Relaxed structures from a DFT study of interstitial H at the Cd core of the 30° Shockley partial in CdTe (F-43m)

They can include metastable forms and reference structures, such as a clean host or a free molecule. Learned potentials proposed many of the starting structures, and made any amorphous part.

The defect in the dipole's cell (Cd288HTe288, charge +1), relaxed in r2SCAN:
577
Lattice="24.8616 -22.7179 1.0841 23.4425 22.7179 -1.3517 0 0 18.5481" pbc="T T T"
Te 14.412 10.812 -0.651
Cd 33.177 11.882 -0.668
Te 30.517 10.896 -0.552
Te 19.812 7.064 -0.489
Te 27.885 7.099 -0.456
Cd 30.54 8.074 -0.53
Te 22.477 10.853 -0.487
Cd 17.099 11.756 -0.546
Cd 25.154 11.812 -0.489
Te 17.143 14.621 -0.531
Te 25.172 14.65 -0.464
Cd 19.835 15.564 -0.466
Cd 27.85 15.621 -0.508
Cd 27.951 4.272 -0.359
Cd 22.486 8.008 -0.449
Te 19.88 18.415 -0.39
Te 27.893 18.453 -0.423
Cd 22.578 19.382 -0.373
Te 30.875 -0.493 -0.134
Cd 17.444 0.378 -0.058
Cd 25.509 0.485 -0.138
Cd 33.485 0.534 -0.124
Te 20.35 -4.243 0.123
Cd 23.003 -3.3 0.057
Cd 31.088 -3.324 0.11
Te 36.625 -4.197 0.207
Te 17.76 -8.028 0.341
Te 33.929 -8.044 0.264
Cd 36.615 -7.073 0.348
Cd 15.039 -3.24 0.339
Cd 12.412 -7.068 0.61
Cd 39.343 -3.367 0.609
Te 9.735 -8.024 0.729
Te 12.397 -4.273 0.687
Cd 7.133 -3.276 0.845
Te 39.589 -0.493 0.906
Te 47.584 -0.491 0.853
Cd 44.942 0.478 0.916
Te 7.229 -0.444 0.962
Cd 4.595 0.504 1.085
Te 4.868 3.339 1.324
Cd 7.592 4.25 1.335
Cd 39.951 4.391 1.322
Te 7.653 7.109 1.441
Te 39.925 7.19 1.405
Cd 37.234 0.775 1.57
Te 13.121 3.175 1.623
Te 37.249 3.526 1.638
Cd 10.372 7.967 1.559
Cd 34.535 8.145 1.626
Te 34.529 10.951 1.641
Te 15.766 7.036 1.741
Cd 13.074 11.785 1.65
Cd 15.778 4.166 1.785
Te 31.899 7.128 1.785
Cd 18.445 7.976 1.824
Te 18.447 10.836 1.78
Te 26.503 10.876 1.828
Cd 21.129 11.781 1.831
Cd 29.172 11.844 1.771
Te 29.179 14.671 1.804
Te 21.263 3.309 1.933
Cd 31.931 4.312 1.867
Te 23.858 7.088 1.875
Cd 26.524 8.043 1.859
Te 21.161 14.63 1.853
Cd 23.845 15.59 1.86
Te 23.894 18.431 1.939
Cd 26.581 19.408 1.904
Cd 13.601 0.302 1.991
Te 29.308 3.305 1.964
Cd 23.925 4.251 1.968
Te 26.872 -0.481 2.185
Te 34.87 -0.49 2.203
Cd 21.502 0.483 2.168
Cd 29.514 0.485 2.169
Te 18.869 -0.479 2.255
Cd 24.398 -18.439 2.439
Te 32.494 -4.258 2.43
Te 24.377 -4.248 2.376
Cd 18.999 -3.301 2.448
Cd 27.039 -3.312 2.366
Te 21.71 -19.412 2.512
Te 24.467 -15.601 2.525
Cd 27.153 -14.656 2.499
Te 27.17 -11.81 2.522
Cd 29.852 -10.884 2.54
Te 21.776 -8.02 2.537
Te 29.846 -8.031 2.488
Cd 24.441 -7.08 2.479
Cd 35.182 -3.353 2.486
Cd 19.172 -14.607 2.62
Te 35.251 -11.874 2.632
Cd 21.814 -10.847 2.564
Cd 32.525 -7.115 2.559
Te 16.366 -4.279 2.623
Te 19.141 -11.791 2.662
Te 37.953 -8.053 2.666
Cd 16.412 -7.087 2.665
Cd 13.769 -10.84 2.845
Te 13.748 -8.033 2.91
Cd 40.653 -7.148 2.856
Te 40.698 -4.282 2.925
Cd 43.418 -3.358 3.013
Cd 11.12 -3.274 3.032
Cd 8.41 -7.068 3.056
Te 8.437 -4.251 3.145
Te 43.589 -0.51 3.222
Cd 40.984 0.527 3.231
Te 11.187 -0.47 3.324
Cd 8.577 0.535 3.26
Te 3.262 -0.467 3.396
Cd 0.617 0.487 3.448
Te 41.18 3.328 3.623
Te 8.948 3.347 3.66
Cd 38.587 8.131 3.736
Cd 11.718 4.173 3.867
Te 11.704 7.046 3.9
Te 35.9 7.226 3.934
Cd 35.853 4.435 3.969
Te 14.409 10.832 3.981
Cd 33.178 11.885 3.969
Te 17.212 3.286 4.147
Cd 14.401 7.951 4.053
Cd 30.541 8.076 4.106
Te 30.519 10.898 4.084
Cd 17.095 11.766 4.092
Cd 25.157 11.813 4.149
Te 17.125 14.63 4.093
Cd 27.854 15.623 4.13
Te 33.283 3.335 4.194
Cd 19.879 4.227 4.243
Te 19.818 7.074 4.155
Te 27.885 7.103 4.178
Cd 22.493 8.014 4.192
Te 22.481 10.857 4.152
Te 25.176 14.651 4.175
Cd 19.821 15.564 4.168
Te 19.879 18.415 4.246
Te 27.895 18.455 4.211
Te 25.302 3.308 4.295
Cd 27.948 4.276 4.27
Cd 22.578 19.38 4.264
Te 14.903 -0.5 4.5
Te 22.868 -0.471 4.496
Te 30.874 -0.497 4.5
Cd 25.512 0.482 4.489
Cd 33.48 0.536 4.504
Cd 17.522 0.475 4.578
Cd 28.405 -18.443 4.731
Te 28.417 -4.255 4.694
Cd 23.013 -3.298 4.688
Cd 31.088 -3.333 4.728
Te 25.707 -19.396 4.752
Cd 20.426 -18.425 4.838
Te 28.485 -15.595 4.814
Cd 31.184 -14.678 4.846
Cd 23.147 -14.643 4.848
Cd 25.819 -10.867 4.835
Te 25.801 -8.027 4.797
Cd 28.472 -7.096 4.795
Te 20.364 -4.252 4.764
Te 36.62 -4.202 4.834
Te 20.466 -15.599 4.929
Te 23.145 -11.809 4.879
Te 31.21 -11.818 4.855
Cd 33.91 -10.931 4.944
Te 33.928 -8.054 4.856
Cd 20.416 -7.075 4.855
Cd 15.023 -3.279 4.941
Cd 17.798 -10.85 4.99
Te 17.76 -8.036 4.979
Cd 36.608 -7.083 4.962
Te 15.119 -11.779 5.151
Cd 12.416 -7.076 5.247
Cd 39.334 -3.369 5.241
Te 12.392 -4.273 5.347
Te 9.735 -8.02 5.367
Cd 7.137 -3.28 5.474
Te 39.589 -0.495 5.542
Te 47.58 -0.493 5.491
Te 7.246 -0.446 5.585
Cd 44.938 0.477 5.551
Cd 4.609 0.505 5.719
Cd 12.488 0.299 5.824
Te 4.879 3.339 5.96
Cd 7.609 4.243 5.991
Cd 39.951 4.391 5.957
Te 39.925 7.189 6.041
Te 7.66 7.103 6.08
Cd 37.235 0.775 6.203
Te 13.035 3.167 6.183
Cd 10.382 7.951 6.237
Te 37.249 3.526 6.274
Cd 34.535 8.147 6.262
Te 34.531 10.953 6.278
Cd 13.07 11.79 6.285
Cd 15.744 4.073 6.441
Te 15.741 6.974 6.377
Te 31.899 7.13 6.423
Te 18.436 10.817 6.412
Cd 29.173 11.842 6.408
Te 29.177 14.668 6.442
Cd 31.933 4.314 6.504
Te 23.863 7.088 6.513
Cd 18.411 7.951 6.462
Cd 26.529 8.042 6.498
Te 26.504 10.874 6.466
Cd 21.118 11.77 6.467
Te 21.154 14.622 6.484
Cd 23.838 15.586 6.495
Cd 26.583 19.405 6.541
Te 21.273 3.308 6.577
Te 29.305 3.318 6.598
Cd 23.933 4.252 6.605
Te 23.894 18.428 6.576
Te 26.867 -0.479 6.821
Te 34.867 -0.485 6.834
Cd 21.515 0.479 6.803
Cd 29.503 0.5 6.786
Te 18.882 -0.473 6.888
Te 24.374 -4.245 7.015
Cd 27.035 -3.31 6.995
Te 21.708 -19.413 7.148
Cd 24.394 -18.439 7.075
Cd 27.15 -14.658 7.13
Cd 29.841 -10.878 7.149
Te 29.844 -8.026 7.125
Cd 24.421 -7.076 7.095
Cd 32.532 -7.12 7.118
Te 32.487 -4.258 7.065
Cd 18.985 -3.299 7.066
Cd 35.173 -3.347 7.097
Te 24.464 -15.602 7.161
Te 27.164 -11.811 7.153
Cd 21.814 -10.849 7.202
Te 21.762 -8.023 7.175
Cd 19.171 -14.608 7.257
Te 35.249 -11.88 7.273
Te 19.14 -11.793 7.302
Te 37.942 -8.048 7.299
Cd 16.415 -7.072 7.297
Te 16.354 -4.269 7.255
Cd 13.77 -10.836 7.481
Te 13.752 -8.03 7.55
Cd 40.648 -7.149 7.488
Te 40.698 -4.282 7.556
Cd 43.418 -3.358 7.648
Cd 8.406 -7.069 7.697
Cd 11.082 -3.212 7.664
Te 8.423 -4.254 7.784
Te 43.588 -0.51 7.86
Cd 8.641 0.427 7.9
Cd 40.983 0.528 7.865
Te 3.266 -0.469 8.026
Cd 0.62 0.485 8.081
Te 11.232 -0.48 8.157
Te 8.928 3.285 8.309
Te 41.179 3.328 8.26
Cd 38.588 8.134 8.373
Cd 11.703 4.019 8.523
Te 11.715 6.944 8.543
Cd 35.856 4.438 8.605
Te 35.901 7.229 8.571
Te 14.406 10.819 8.608
Cd 33.178 11.883 8.606
Cd 14.384 7.935 8.673
Cd 30.541 8.075 8.745
Te 30.518 10.897 8.722
Cd 17.095 11.758 8.722
Te 17.127 14.624 8.719
Te 17.2 3.234 8.789
Te 33.286 3.338 8.831
Te 19.813 7.063 8.785
Te 27.886 7.1 8.819
Cd 22.488 8.007 8.825
Te 22.478 10.852 8.786
Cd 25.155 11.811 8.785
Te 25.172 14.649 8.81
Cd 19.823 15.563 8.8
Cd 27.851 15.621 8.767
Te 25.303 3.31 8.936
Cd 19.85 4.211 8.871
Cd 27.951 4.273 8.914
Te 19.877 18.414 8.881
Te 27.893 18.453 8.851
Cd 22.577 19.38 8.9
Te 14.861 -0.549 8.957
Te 22.865 -0.47 9.139
Te 30.866 -0.452 9.129
Cd 25.509 0.485 9.127
Cd 33.491 0.54 9.14
Cd 17.445 0.378 9.216
Te 28.413 -4.256 9.328
Cd 23.001 -3.299 9.324
Cd 31.062 -3.268 9.32
Te 25.704 -19.398 9.387
Cd 28.403 -18.448 9.362
Te 28.476 -15.598 9.449
Te 25.755 -8.037 9.425
Cd 28.403 -7.1 9.395
Te 20.349 -4.243 9.396
Cd 20.425 -18.427 9.475
Cd 31.175 -14.696 9.474
Cd 23.145 -14.647 9.485
Te 23.144 -11.814 9.517
Te 31.194 -11.828 9.471
Cd 25.819 -10.878 9.471
Te 33.946 -8.056 9.454
Cd 20.417 -7.066 9.498
Te 36.63 -4.178 9.454
Te 20.465 -15.601 9.567
Cd 33.881 -10.953 9.567
Cd 17.797 -10.843 9.627
Te 17.759 -8.029 9.615
Cd 36.636 -7.04 9.594
Cd 15.04 -3.24 9.613
Te 15.119 -11.776 9.788
Cd 12.414 -7.067 9.885
Cd 39.355 -3.362 9.876
Te 9.736 -8.024 10.003
Te 12.398 -4.273 9.961
Cd 7.134 -3.276 10.119
Te 47.583 -0.493 10.126
Te 39.591 -0.49 10.181
Te 7.229 -0.443 10.235
Cd 44.941 0.477 10.187
Cd 4.595 0.503 10.358
Te 4.867 3.339 10.597
Cd 7.591 4.247 10.609
Cd 39.951 4.391 10.594
Te 7.651 7.109 10.714
Te 39.925 7.19 10.678
Cd 37.236 0.776 10.843
Cd 10.376 7.946 10.821
Te 13.119 3.179 10.89
Te 37.248 3.527 10.912
Cd 34.536 8.146 10.9
Te 34.53 10.952 10.916
Cd 13.093 11.773 10.923
Te 15.764 7.037 11.009
Te 18.445 10.838 11.048
Cd 29.172 11.844 11.045
Cd 15.777 4.166 11.057
Cd 31.933 4.313 11.143
Te 31.899 7.129 11.061
Cd 18.443 7.977 11.096
Cd 26.524 8.042 11.135
Te 26.503 10.875 11.103
Cd 21.129 11.781 11.102
Te 21.156 14.63 11.119
Te 29.179 14.671 11.078
Cd 23.841 15.589 11.131
Cd 32.152 -6.862 11.188
Te 21.264 3.309 11.208
Te 29.308 3.313 11.241
Cd 23.925 4.25 11.242
Te 23.858 7.088 11.15
Te 23.892 18.431 11.213
Cd 26.58 19.408 11.177
Cd 13.597 0.305 11.26
Cd 21.503 0.483 11.443
Cd 29.508 0.494 11.449
Te 18.87 -0.479 11.529
Te 26.868 -0.473 11.459
Te 34.868 -0.486 11.478
Te 24.369 -4.247 11.649
Cd 27.022 -3.3 11.621
Cd 24.396 -18.441 11.712
Te 32.478 -4.148 11.691
Cd 19 -3.301 11.723
Cd 35.225 -3.342 11.736
Te 21.709 -19.413 11.785
Te 24.463 -15.603 11.799
Cd 27.149 -14.662 11.771
Te 27.165 -11.812 11.795
Cd 29.86 -10.94 11.786
Cd 21.814 -10.848 11.839
Te 29.739 -8.062 11.756
Te 21.769 -8.022 11.813
Cd 24.43 -7.077 11.755
Cd 19.171 -14.608 11.893
Te 35.262 -11.883 11.878
Te 19.14 -11.792 11.937
Te 37.958 -8.056 11.916
Cd 16.414 -7.087 11.941
Te 16.367 -4.279 11.897
Cd 13.769 -10.84 12.12
Cd 40.669 -7.149 12.118
Te 13.75 -8.032 12.186
Te 40.699 -4.282 12.197
Cd 8.41 -7.068 12.33
Cd 43.422 -3.358 12.287
Cd 11.121 -3.274 12.306
Te 8.437 -4.25 12.419
Te 43.591 -0.51 12.496
Cd 8.576 0.535 12.534
Cd 40.988 0.531 12.503
Te 11.186 -0.469 12.597
Te 3.261 -0.468 12.669
Cd 0.615 0.485 12.721
Te 8.947 3.348 12.935
Te 41.181 3.33 12.897
Cd 38.587 8.131 13.011
H 33.437 -7.684 13.089
Cd 11.718 4.167 13.138
Cd 35.854 4.434 13.245
Te 11.702 7.042 13.171
Te 35.9 7.225 13.209
Cd 33.178 11.885 13.244
Cd 14.403 7.94 13.325
Te 14.417 10.825 13.252
Te 17.21 3.286 13.419
Te 19.816 7.075 13.428
Cd 30.54 8.076 13.381
Te 22.479 10.858 13.425
Te 30.518 10.898 13.359
Cd 17.106 11.767 13.365
Cd 25.156 11.813 13.423
Te 17.128 14.631 13.363
Te 25.173 14.651 13.447
Cd 19.827 15.564 13.439
Cd 27.852 15.622 13.403
Te 33.284 3.333 13.469
Cd 19.877 4.227 13.517
Te 27.885 7.102 13.455
Cd 22.492 8.014 13.465
Te 19.879 18.415 13.521
Te 27.894 18.455 13.485
Cd 22.578 19.38 13.539
Te 25.302 3.31 13.571
Cd 27.949 4.275 13.552
Te 14.902 -0.5 13.77
Te 22.868 -0.471 13.772
Te 30.874 -0.486 13.78
Cd 25.511 0.485 13.769
Cd 33.486 0.536 13.788
Cd 17.521 0.475 13.852
Te 25.704 -19.398 14.026
Cd 28.403 -18.449 14.005
Te 20.363 -4.253 14.04
Te 28.391 -4.233 13.968
Cd 23.011 -3.297 13.967
Cd 31.047 -3.315 14.036
Cd 20.427 -18.424 14.111
Te 28.477 -15.6 14.089
Cd 31.177 -14.701 14.122
Cd 23.146 -14.643 14.123
Te 31.191 -11.83 14.136
Cd 25.822 -10.871 14.117
Te 25.789 -8.029 14.075
Cd 20.42 -7.075 14.137
Cd 28.438 -7.055 14.106
Te 36.625 -4.182 14.114
Te 20.466 -15.598 14.204
Te 23.147 -11.808 14.154
Cd 33.927 -11.167 14.24
Cd 15.023 -3.277 14.215
Cd 17.798 -10.85 14.265
Te 17.763 -8.036 14.255
Cd 36.816 -7.027 14.266
Te 15.119 -11.779 14.425
Te 34.14 -8.211 14.515
Cd 12.416 -7.076 14.522
Cd 39.356 -3.357 14.517
Te 9.735 -8.02 14.641
Te 12.392 -4.272 14.621
Cd 7.136 -3.281 14.748
Te 39.593 -0.488 14.817
Te 47.581 -0.493 14.766
Cd 44.94 0.479 14.826
Te 7.245 -0.446 14.859
Cd 4.608 0.503 14.993
Cd 12.489 0.299 15.098
Te 4.877 3.338 15.235
Cd 39.952 4.391 15.233
Cd 7.606 4.24 15.267
Te 39.926 7.19 15.316
Te 7.658 7.102 15.361
Cd 37.236 0.775 15.483
Te 13.034 3.167 15.457
Te 37.249 3.526 15.55
Cd 10.392 7.901 15.532
Cd 34.535 8.146 15.537
Te 34.53 10.952 15.552
Cd 13.096 11.769 15.565
Cd 15.743 4.071 15.716
Te 15.74 6.973 15.652
Te 31.899 7.128 15.697
Cd 18.41 7.951 15.736
Te 18.437 10.818 15.688
Te 26.503 10.875 15.74
Cd 21.119 11.771 15.742
Cd 29.172 11.842 15.682
Te 29.176 14.668 15.715
Cd 31.932 4.312 15.78
Te 23.861 7.089 15.787
Cd 26.527 8.042 15.773
Te 21.153 14.623 15.758
Cd 23.838 15.586 15.769
Cd 26.583 19.405 15.815
Te 21.271 3.308 15.85
Te 29.307 3.309 15.876
Cd 23.931 4.252 15.881
Te 23.894 18.429 15.85
Te 26.868 -0.473 16.1
Te 34.871 -0.49 16.115
Cd 21.513 0.48 16.079
Cd 29.511 0.49 16.087
Te 18.881 -0.472 16.161
Te 24.372 -4.248 16.293
Te 32.496 -4.234 16.338
Cd 18.985 -3.298 16.342
Cd 27.026 -3.3 16.297
Te 21.708 -19.412 16.422
Cd 24.395 -18.439 16.35
Te 24.464 -15.601 16.436
Cd 27.149 -14.659 16.411
Te 27.168 -11.811 16.433
Te 29.824 -8.038 16.396
Cd 24.436 -7.08 16.395
Cd 35.199 -3.347 16.412
Cd 19.172 -14.608 16.532
Cd 29.85 -10.899 16.465
Cd 21.815 -10.848 16.479
Te 21.773 -8.021 16.454
Te 16.354 -4.269 16.529
Te 35.277 -11.925 16.598
Te 19.142 -11.792 16.577
Te 37.995 -8.062 16.62
Cd 16.415 -7.072 16.572
Cd 32.444 -7.052 16.605
Cd 13.769 -10.837 16.755
Te 13.753 -8.03 16.824
Cd 40.697 -7.144 16.783
Te 40.701 -4.279 16.837
Cd 43.422 -3.355 16.925
Cd 11.081 -3.212 16.938
Cd 8.405 -7.069 16.97
Te 8.422 -4.254 17.058
Te 43.591 -0.508 17.135
Cd 40.986 0.529 17.146
Cd 8.64 0.426 17.174
Te 3.266 -0.469 17.301
Te 11.231 -0.48 17.43
Cd 0.621 0.486 17.356
Te 41.181 3.329 17.535
Te 8.928 3.283 17.584
Cd 38.587 8.133 17.648
Cd 11.705 4.007 17.804
Te 11.72 6.929 17.842
Te 35.901 7.227 17.845
Cd 35.853 4.435 17.882
Cd 14.386 7.93 17.953
Te 17.198 3.235 18.064
Te 33.285 3.333 18.105
Cd 19.849 4.212 18.145
Te 14.86 -0.549 18.232
Te 25.303 3.31 18.211
Te 22.865 -0.471 18.414
Cd 28.405 -18.445 18.638
Te 28.42 -4.256 18.606
Te 25.706 -19.397 18.662
Te 28.481 -15.596 18.725
Te 25.796 -8.03 18.711
Cd 28.463 -7.097 18.724
Cd 20.427 -18.426 18.75
Te 20.467 -15.599 18.842
Cd 31.178 -14.68 18.757
Cd 23.148 -14.644 18.762
Te 23.148 -11.81 18.792
Te 31.207 -11.818 18.775
Cd 25.824 -10.87 18.755
Cd 20.419 -7.066 18.774
Cd 33.898 -10.922 18.871
Cd 17.797 -10.843 18.901
Te 15.119 -11.777 19.062
